{"compound": "Ba3SnN", "space_group": "Pm-3m", "system": "In substituting for Sn, 1 in 8", "method": "HSE", "DOS within ~0.4 eV of EF [states/eV per atom]": 1.001}
{"compound": "tetragonal Ni₉ZnGa₂ intermetallic", "space_group": "P4/mmm", "method": "r²SCAN", "DOS within ~0.4 eV of EF [states/eV per atom]": 0.727, "spin polarisation near the Fermi level [%]": -52.65, "maximum spin magnetic moment on a single atom [Bohr magnetons]": 0.499}
{"compound": "tetragonal Ti₂In intermetallic", "space_group": "I4/mmm", "method": "GGA-PBEsol", "DOS within ~0.4 eV of EF [states/eV per atom]": 0.983, "elastic constant C11 [GPa]": 113.1, "elastic constant C12 [GPa]": 143.5, "elastic constant C13 [GPa]": 98.38, "elastic constant C33 [GPa]": 142.0, "elastic constant C44 [GPa]": 110.9}
{"compound": "hexagonal SrMgCu₂ intermetallic", "space_group": "P6₃/mmc", "system": "neutral Sr vacancy, 32-atom cell", "method": "HSE", "DOS within ~0.4 eV of EF [states/eV per atom]": 0.402}
{"compound": "triclinic GaAl₂N₂As", "space_group": "P1", "system": "neutral Al vacancy (next to 1 N), 24-atom cell", "method": "r²SCAN", "DOS within ~0.4 eV of EF [states/eV per atom]": 0.169}
{"compound": "monoclinic PdAu intermetallic", "space_group": "C2/m", "system": "neutral Au vacancy, 36-atom cell", "method": "HSE", "DOS within ~0.4 eV of EF [states/eV per atom]": 0.536}
{"compound": "tetragonal BaLaAu₄ intermetallic", "space_group": "I-4m2", "system": "Zn substitutional on Au (site 1 of 2), 1 in 20", "method": "r²SCAN", "DOS within ~0.4 eV of EF [states/eV per atom]": 0.507}
{"compound": "monoclinic zirconium carbide (Zr₆C₅)", "space_group": "C2/m", "system": "neutral C vacancy (site 3 of 3), 33-atom cell", "method": "GGA-PBEsol", "DOS within ~0.4 eV of EF [states/eV per atom]": 0.343}
{"compound": "tetragonal Ag₆GaAl intermetallic", "space_group": "P4/mmm", "method": "N12", "DOS within ~0.4 eV of EF [states/eV per atom]": 0.297}
{"compound": "triclinic V₉Te₂Se₆", "space_group": "P1", "method": "HSE", "DOS within ~0.4 eV of EF [states/eV per atom]": 0.419}
{"compound": "monoclinic Cu₄MoSO₁₀", "space_group": "Cm", "method": "r²SCAN", "DOS within ~0.4 eV of EF [states/eV per atom]": 0.399, "formation energy referenced to the C2/m phases of Cu₂MoO₅ and Cu₂SO₅ [meV per atom]": 32.35}
{"compound": "V2Al3", "space_group": "C2/m", "method": "LDA", "DOS within ~0.4 eV of EF [states/eV per atom]": 0.520}
{"compound": "hexagonal WAl₅ intermetallic", "space_group": "P6₃22", "system": "La substitutional on W, 1 in 8", "method": "r²SCAN+SOC", "DOS within ~0.4 eV of EF [states/eV per atom]": 0.285}
{"compound": "monoclinic gold indium tin antimonide (Au₄In₃SnSb₄)", "space_group": "Cm", "system": "neutral In-on-Sb antisite (site 2 of 4), 36-atom cell", "method": "r²SCAN", "DOS within ~0.4 eV of EF [states/eV per atom]": 0.354}
{"compound": "hexagonal Ti₅Si₃O", "space_group": "P6₃/mcm", "method": "GGA-PBEsol", "DOS within ~0.4 eV of EF [states/eV per atom]": 0.539}
{"compound": "Cs2TaBr6", "space_group": "Fm-3m", "system": "neutral Cs vacancy, 36-atom cell", "method": "r²SCAN", "DOS within ~0.4 eV of EF [states/eV per atom]": 0.809}